First-principles data

a single bismuth adatom supported on monolayer SnS<sub>2</sub> in the 1T phase was studied in rev-vdW-DF2 (remark: the same calculation in r2SCAN+rVV10 missed its lab check on barriers), where its ΔE<sub>hop</sub>, easy direction equals 0.438 eV.

Within r²SCAN+rVV10, W/Cu(111) (single W adatom, 0.25 ML I) (remark: not checked against measurements; the adatom is metastable, as it's lower once it enters or rearranges the surface; it may sink or react before it hops; a lower route may have been missed; functionals disagree on its spin; the added element's arrangement is assumed) is found to have a ΔE<sub>hop</sub>, easy direction of 0.437 eV.

a sulfur adatom on ruthenium (10-10) was studied in GGA-PBEsol (remark: the same calculation in r2SCAN+rVV10 missed its lab check on barriers), where its ΔE<sub>hop</sub>, easy direction equals 0.592 eV and its adatom migration barrier for hopping in the second most favourable direction equals 0.775 eV.

Within RPBE, an adsorbed Ru monomer on Pt(111) stretched biaxially by 1.5% (remark: not checked against measurements) is found to have a ΔE<sub>hop</sub>, easy direction of 0.336 eV.

Si_1 on clean TaC(100) was studied in RPBE (remark: the same calculation in r2SCAN+rVV10 missed its lab check on barriers), where its ΔE<sub>hop</sub>, easy direction equals 0.576 eV.

a single Cu adatom on Al(111) with Bi in a quarter of its top layer was studied in GGA-PBEsol (remark: not checked against measurements; a lower route may have been missed; the adatom is metastable, as it's lower once it enters or rearranges the surface; the adatom is partly embedded, or the surface buckles under it; the added element's arrangement is assumed), where its ΔE<sub>hop</sub>, easy direction equals 0.646 eV.

Within r²SCAN+rVV10, an adsorbed Ag monomer on W(110) stretched biaxially by 1.5% (remark: not checked against measurements) is found to have a ΔE<sub>hop</sub>, easy direction of 0.221 eV.

Within RPBE, a bismuth adatom on molybdenum (100) (remark: the same calculation in r2SCAN+rVV10 missed its lab check on barriers) is found to have a ΔE<sub>hop</sub>, easy direction of 0.821 eV.

Within rev-vdW-DF2, a single Ta adatom on monolayer MoTe<sub>2</sub> (remark: the same calculation in r2SCAN+rVV10 missed its lab check on barriers; a closer site of lower spin may have been missed; the adatom is metastable, as it's lower once it enters or rearranges the surface; it may sink or react before it hops) is found to have a ΔE<sub>hop</sub>, easy direction of 0.618 eV.

Within r²SCAN+rVV10, isolated Ir(ads) on biaxially strained Au(111) (ε = −3%, compressive) (remark: not checked against measurements; functionals disagree on its spin) is found to have a ΔE<sub>hop</sub>, easy direction of 0.159 eV and an adatom–surface atom exchange barrier, E<sub>ex</sub> of 0.614 eV.

Within GGA-PBEsol, isolated Ni(ads) on biaxially strained Rh(111) (ε = −3%, compressive) (remark: not checked against measurements; functionals disagree on its spin) is found to have a ΔE<sub>hop</sub>, easy direction of 0.152 eV.

a chlorine adatom on tantalum (100) was studied in GGA-PBEsol (remark: the same calculation in r2SCAN+rVV10 missed its lab check on barriers), where its ΔE<sub>hop</sub>, easy direction equals 0.248 eV.